Calculated properties

Formula; Case; Functional; Remark; Energy with respect to the monoclinic-phase film [meV per formula unit]
P42/nmc tetragonal HfO2 containing 6.25% silicon on the metal sites; clamped to the polar phase's (111) plane at +3% biaxial strain, in its own lowest orientation, one quasi-random Hf30Si2O64 cell; DFT (PBEsol); "the same calculation in r2SCAN+rVV10 missed its lab check; the tetragonal cell is distorted, and is tetragonal only on average"; -0.1
antipolar o-ZrO2 (Pbca) with Ge substituted at 6.25% of the cation sites; clamped to the polar phase's (001) plane at +3% biaxial strain, in its own lowest orientation, one quasi-random Zr30Ge2O64 cell; DFT (PBEsol); not checked against measurements; 128.1
tetragonal (P42/nmc) Hf0.5Zr0.5O2 with Si on 6.25% of the cation sites; clamped to the polar phase's (001) plane at -1% biaxial strain, in its own lowest orientation, one quasi-random Hf15Zr15Si2O64 cell; r²SCAN+rVV10; "this method missed its lab check; the monoclinic phase is strongly distorted; the tetragonal cell is distorted, and is tetragonal only on average"; -13.4
polar orthorhombic (Pca21) Hf0.5Zr0.5O2 with Al on 6.25% of the cation sites and compensating vacancies on 1.56% of the O sites; clamped to the polar phase's (001) plane at +3% biaxial strain, in its own lowest orientation, one quasi-random Hf15Zr15Al2O63 cell; r²SCAN+rVV10; not checked against measurements; 67.3
antipolar o-Hf0.5Zr0.5O2 (Pbca) with Ge substituted at 6.25% of the cation sites; clamped to the polar phase's (001) plane at +3% biaxial strain, in its own lowest orientation, one quasi-random Hf15Zr15Ge2O64 cell; HSE06 on r²SCAN+rVV10 geometries; not checked against measurements; 159.2
P42/nmc tetragonal ZrO2 containing 6.25% silicon on the metal sites; clamped to the polar phase's (111) plane at +2% biaxial strain, in its own lowest orientation, one quasi-random Zr30Si2O64 cell; HSE06 on r²SCAN+rVV10 geometries; "the same calculation in r2SCAN+rVV10 missed its lab check; the tetragonal cell is distorted, and is tetragonal only on average"; -50.3
polar orthorhombic (Pca21) ZrO2 with Al on 6.25% of the cation sites and compensating vacancies on 1.56% of the O sites; clamped to the polar phase's (001) plane at +3% biaxial strain, in its own lowest orientation, one quasi-random Zr30Al2O63 cell; DFT (LDA); not checked against measurements; 74.1
non-polar orthorhombic (Pbcn) HfO2 with Al on 6.25% of the cation sites and compensating vacancies on 1.56% of the O sites; clamped to the polar phase's (111) plane at +3% biaxial strain, in its own lowest orientation, one quasi-random Hf30Al2O63 cell; DFT (PBEsol); not checked against measurements; 57.1
polar orthorhombic (Pca21) Hf0.5Zr0.5O2 with Ga on 6.25% of the cation sites and compensating vacancies on 1.56% of the O sites; clamped to the polar phase's (001) plane at +3% biaxial strain, in its own lowest orientation, one quasi-random Hf15Zr15Ga2O63 cell; DFT (LDA); not checked against measurements; 79.8
Gd-doped antipolar orthorhombic Pbca ZrO2 with 6.25% Gd on the cation sites and 1.56% charge-compensating O vacancies on the O sites; clamped to the polar phase's (111) plane at +3% biaxial strain, in its own lowest orientation, one quasi-random Zr30Gd2O63 cell; DFT (LDA); not checked against measurements; 26.0
HfO2:Ti (Pca2₁, Ti on 6.25% of cation sites); clamped to the polar phase's (001) plane at +3% biaxial strain, in its own lowest orientation, one quasi-random Hf30Ti2O64 cell; HSE06 on r²SCAN+rVV10 geometries; not checked against measurements; 96.5